r2SCAN+rVV10 gives TaMo3S5Se3 (Pm) a density of states within about 0.4 eV of the Fermi level of 0.215 states/eV per atom.
rev-vdW-DF2 predicts that Se_Te^{×} in MoSeTe (P-6m2) (-0.75% biaxial (0001) strain, 24-atom supercell, elemental reference states) has a defect formation energy of -0.81 eV.
PBEsol gives Zn_Ga (site 2 of 2) in In3Ga2AlP6 (Cm) (sublattice concentration 1/6) (remark: doubtful) a substitution energy of 0.76 eV.
PBE+D3(BJ) predicts that SnGeSb4Te8 (Cm) has a volume of 31.0 Å³/atom.